| Compound | Symmetry | System | Method | Remark | Result |
|---|---|---|---|---|---|
| CuAuIn2S4 | Fmm2, No. 42 | at T = 300 K | DFT-r2SCAN | - | median speed (heat carriers along the worst direction) 1.5 km/s; median lifetime (heat carriers along the worst direction) 39 ps |
| AuSiAs | C2, No. 5 | - | DFT-r2SCAN | - | largest longitudinal e 0.40 C/m²; largest longitudinal d 3.8 pC/N; largest shear d 10.9 pC/N; size of hydrostatic d 0.0 pC/N; largest longitudinal g 17.8 mV m/N; largest thickness coupling k2 0.3 % |
| Cu2Al2TeSe3 | C2 | at 300 K | DFT-r2SCAN | - | lattice thermal conductivity within one 100 nm grain (a) 2.5 W/(m K); lattice thermal conductivity within one 100 nm grain (b) 2.4 W/(m K); lattice thermal conductivity within one 100 nm grain (c) 2.4 W/(m K) |
| LaPdP | P63/mmc | - | DFT-r2SCAN | - | superconducting temperature at other mu star (0.10) 0.00 K; superconducting temperature at other mu star (0.16) 0.00 K |
| niobium oxytrichloride | P-421m, No. 113 | - | r2SCAN+rVV10 and r2SCAN | - | mean longitudinal polar phonon 57 meV |
| Ba2PdH4 | Pnma | - | DFT-r2SCAN | - | vibrational free energy (50 K) 86 meV/atom; vibrational free energy (100 K) 82 meV/atom; vibrational free energy (200 K) 68 meV/atom; vibrational free energy (298 K) 46 meV/atom; vibrational free energy (600 K) -53 meV/atom; vibrational free energy (1000 K) -235 meV/atom |
| Cu3AsS4 | P-43m | electrons | HSE06 with spin–orbit coupling | - | Seebeck coefficient at 900 K (doping 1e+18 per cm³) 50 μV/K; Seebeck coefficient at 900 K (doping 1e+19 per cm³) 49 μV/K; Seebeck coefficient at 900 K (doping 1e+20 per cm³) 39 μV/K; Seebeck coefficient at 900 K (doping 1e+21 per cm³) -31 μV/K |
| CaNb2O4 | Pbcm | - | DFT-r2SCAN | - | percent change of axes for 1 percent of volume (a) 0.27; percent change of axes for 1 percent of volume (b) 0.44; percent change of axes for 1 percent of volume (c) 0.29 |
| huntite-type terbium iron borate | - | - | r2SCAN+U and HSE06 | signs depend on the cell's orientation | piezoelectric stress coefficient (e11) -0.89 C/m²; piezoelectric stress coefficient (e14) 0.34 C/m² |
| cubic perovskite lanthanum aluminate | - | hole carriers | r2SCAN with spin–orbit coupling | - | highest power factor over relaxation time (300 K) 44 ×10¹⁰ W/(m K² s); highest power factor over relaxation time (600 K) 92 ×10¹⁰ W/(m K² s); highest power factor over relaxation time (900 K) 130 ×10¹⁰ W/(m K² s) |
| Fe(N2H5)2(SO4)2 | P-1 | - | r2SCAN+U+rVV10 | without LO-TO splitting | highest zone-center phonon frequency 3456 cm⁻¹ |
| HoSI | Pmmn, No. 59 | - | r2SCAN+rVV10 | - | highest phonon frequency 343 cm-1; highest longitudinal phonon frequency at gamma 339 cm-1; mean phonon frequency 142 cm-1; Debye temperature of the mean phonon frequency 273 K; widest phonon gap 40 cm-1; zero point energy 26.5 meV/atom |